Calculated properties

According to B3LYP-D4/C-PCM with no outer waters, aqueous [Ga(C4H4O5)(H2O)3]⁺ (octahedral, singlet, ligand bound by 1 alcohol OH and 2 carboxyl O, protonated at coordinated alcohol O; ligand, in any protonation state: L-malate) has a shortest Ga–ligand bond distance among the carboxyl O donors of 1.931 Å, a longest bond distance between Ga and a carboxyl O of the ligand of 1.946 Å, a bond length from Ga to the ligand's alcohol OH of 2.056 Å, a r_min(Ga–O_water) of 1.998 Å and a maximum Ga–O distance to coordinated water of 2.021 Å.